Calculated properties

MgZnSe2 in P63mc, (10-10) surface, 3.6 Å film | DFT-PBE | specific surface energy: 0.28 J/m^2
(001) bcc molybdenum surface, 11.0 Å slab | DFT (LDA) (remark: doubtful: it includes the strain energy of another functional's geometry) | specific surface energy: 3.69 J/m^2; vs experimental value: Mo (bcc, Im-3m): mean surface energy 2.2 J/m²
vacancy-ordered double perovskite cesium hexachlorotungstate(IV), (111) facet, 18.3 Å slab | DFT-PBE | specific surface energy: 0.06 J/m^2
(11-20) NiTeSe surface in P3m1, 9.3 Å slab | DFT-PBEsol | specific surface energy: 0.77 J/m^2
(110) zincblende aluminium antimonide surface, 13.1 Å slab | DFT (r2SCAN) (remark: doubtful: it includes the strain energy of another functional's geometry) | specific surface energy: 0.66 J/m^2
(001) C54 titanium disilicide surface, 4.3 Å slab | DFT-PBE (remark: doubtful: it includes the strain energy of another functional's geometry) | specific surface energy: 1.82 J/m^2
(001) Sc2AlN3 surface in Cmcm, 8.7 Å slab | DFT (LDA) | specific surface energy: 1.34 J/m^2
Cd4ZnTe5 in Imm2, (100) surface, 4.6 Å film | DFT-PBE | specific surface energy: 0.16 J/m^2
(100) TiPdSi2 surface in P21/m, 9.7 Å slab | PET-OMat-S (machine-learned potential) | specific surface energy: 1.18 J/m^2
orthorhombic CrVO4 in Cmcm, (110) surface, 4.6 Å film | PET-OMat-S+D3(BJ) (machine-learned potential) | specific surface energy: 0.62 J/m^2
(110) L10 AuCu surface in P4/mmm, 10.3 Å slab | DFT-PBE | specific surface energy: 1.14 J/m^2
Sn2SSe in R-3m, (11-20) surface, 4.2 Å film | PET-MAD-S 1.6 (machine-learned potential) | specific surface energy: 0.12 J/m^2
(11-20) In2AlSb3 surface in P3m1, 9.1 Å slab | LAK (remark: doubtful: it includes the strain energy of another functional's geometry) | specific surface energy: 0.46 J/m^2
(100) γ-TiCu surface in P4/nmm, 9.4 Å slab | DFT (r2SCAN) | specific surface energy: 2.26 J/m^2
W2Mo5 in C2/m, (100) surface, 9.4 Å film | DFT (LDA) (remark: doubtful: it includes the strain energy of another functional's geometry) | specific surface energy: 3.93 J/m^2
(11-20) Ga3Al2P5 surface in R3m, 5.8 Å slab | PET-MAD-S 1.6 (machine-learned potential) | specific surface energy: 0.98 J/m^2
(11-20) Pb2SSe surface in R-3m, 6.4 Å slab | revPBE (remark: doubtful: it includes the strain energy of another functional's geometry) | specific surface energy: 0.45 J/m^2
(110) Al2Pd3 surface in I4/mmm, 8.7 Å slab | DFT (r2SCAN) (remark: doubtful: it includes the strain energy of another functional's geometry) | specific surface energy: 1.42 J/m^2
(0001) C40 tantalum disilicide surface in P6422, 6.6 Å slab | PW91 (remark: doubtful: it includes the strain energy of another functional's geometry) | specific surface energy: 2.33 J/m^2
InAlSbAs in P3m1, (11-20) surface, 6.6 Å film | DFT-PBE | specific surface energy: 0.45 J/m^2
(110) TiTaGe2Si2 surface in F222, 6.3 Å slab | DFT-PBEsol | specific surface energy: 1.98 J/m^2
KLaTi2O6 in I-42m, (100) surface, 11.1 Å film | DFT (LDA) (remark: doubtful: it includes the strain energy of another functional's geometry) | specific surface energy: 1.16 J/m^2
CuCrS2 in R3m, (11-20) surface, 5.2 Å film | DFT (r2SCAN) | specific surface energy: 0.80 J/m^2
In3AsSb2 in P-3m1, (10-10) surface, 7.1 Å film | DFT-PBEsol | specific surface energy: 0.52 J/m^2
(11-20) CeTiS2 surface in R-3m, 5.6 Å slab | DFT-PBEsol | specific surface energy: 1.09 J/m^2
(001) rocksalt magnesia surface, 16.8 Å slab | DFT-PBE (remark: doubtful: it includes the strain energy of another functional's geometry) | specific surface energy: 0.83 J/m^2; vs experimental value: surface energy 1.15 J/m² (rock-salt, (001) face)
(11-20) vanadium mononitride surface in P63/mmc, 6.9 Å slab | DFT-PBE | specific surface energy: 2.77 J/m^2
Hf4CN in Cmmm, (100) surface, 7.6 Å film | DFT-PBEsol (remark: doubtful: it includes the strain energy of another functional's geometry) | specific surface energy: 2.60 J/m^2
(110) AuInSn2 surface in P4/mmm, 7.3 Å slab | PET-OMat-S (machine-learned potential) | specific surface energy: 0.33 J/m^2
(11-20) La2YLuO6 surface in P3m1, 7.5 Å slab | DFT-PBEsol | specific surface energy: 1.13 J/m^2
(110) LaIrP surface in I41md, 4.4 Å slab | DFT-PBEsol | specific surface energy: 1.22 J/m^2
(100) gallium(III) antimonide surface in I-4m2, 10.9 Å slab | DFT-PBE | specific surface energy: 0.35 J/m^2